Computed values

## Sn2TiSiO6 in R3
HSE06 hybrid DFT results
calculated smallest direct gap: 2.503 eV
hole mass (harmonic mean over directions): 0.418 m_e

## Cu2ZnSiS2Te2 in C2, ε_biax = +1.5% in the (001) plane, all other strains zero
HSE06 hybrid DFT results
calculated smallest direct gap: 1.697 eV
energy relative to the unstrained cell: 4.367 meV/atom
mean in-plane stress, positive in tension: 2.024 GPa

## WMoGe4 in P4/mmm
PET-OMat-S (machine-learned potential) results
volume: 15.4 Å³ per atom

## lanthanum lutetium niobium oxide LaLuNb2O8 in Cm
MACE-MPA-0 (machine-learned potential) results
highest zone-centre vibration of the computed cell: 850.7 cm⁻¹

## ordered AlP0.5Sb0.5 in Pmc2_1, under 4 GPa pressure
PET-MAD-S 1.6 (machine-learned potential) results
mean lattice thermal conductivity at 300 K: 28.52 W/(m K)
mean lattice thermal conductivity at 300 K with a single isotope of each element: 28.95 W/(m K)

## intermetallic W2RuAg in Cmmm
PET-OMAD-S (machine-learned potential) results
energy of formation: 0.42 eV per atom

## RbCaSbI6 in P312
HISS+SOC results
volume: 49.3 Å³ per atom

## LiGaSe2 in P-4m2
PET-MAD-S 1.6+D3(BJ) (machine-learned potential) results
lowest optical phonon at the zone centre (negative if imaginary): 79.15 cm⁻¹
mean lattice thermal conductivity at 300 K: 18.67 W/(m K)
lattice thermal conductivity across the c axis at 300 K: 22.66 W/(m K)
lattice thermal conductivity along the c axis at 300 K: 10.70 W/(m K)
mean lattice thermal conductivity at 300 K with a single isotope of each element: 19.72 W/(m K)

## intermetallic Au3In in I4/mmm
r2SCAN+SOC results
density of states within about 0.2 eV of the Fermi level: 0.295 states/eV per atom

## Sc4PSe3 in Pm-3m
HSE03 results
calculated band gap: 0.00 eV

## ordered BaPdTe0.25Se0.75 in Imm2
GAM results
energy of formation: -0.99 eV per atom

## intermetallic VFe2Cu in I-4m2
PBEsol+SOC results
remark: doubtful
net moment: 0.69 μB per atom